Within one-shot HSE06 on r2SCAN+rVV10 orbitals and geometries, an isolated slab with 5 metal-atom layers built from bulk P42/nmc Hf₀.₅Zr₀.₅O₂ in the (101) orientation (clean film at a biaxial strain of -3%, Hf planes alternating with Zr planes, indexed to a 3.6 × 3.6 × 5.2 Å bulk cell) (remark: not checked against measurements) is found to have an E_surf (mean of both faces, relative to the equally strained crystal) of 1.14 J m⁻², a relative energy (unstrained monoclinic P21/c bulk taken as zero) of 414.3 meV per cation and a ΔE_bulk of the parent crystal at the same strain vs. the strain-free m-phase (P21/c) of 111.4 meV per cation.